Ta4SbC2As (space group P-6m2) by DFT (PBEsol) → D(E) averaged from about 0.2 eV below to about 0.2 eV above EF 0.387 states/eV per atom, G_Hill 111.4 GPa, VRH Young's modulus 284.9 GPa, elastic tensor component C11 337.1 GPa, elastic tensor component C12 113.9 GPa, elastic tensor component C13 172.2 GPa
Nb-Ru compound NbRu2 (space group P-6m2) by DFT (PBEsol) → D(E) averaged from about 0.2 eV below to about 0.2 eV above EF 1.014 states/eV per atom, G_Hill 70.81 GPa, VRH Young's modulus 195.2 GPa, elastic tensor component C11 373.8 GPa, elastic tensor component C12 241.5 GPa, elastic tensor component C13 173.2 GPa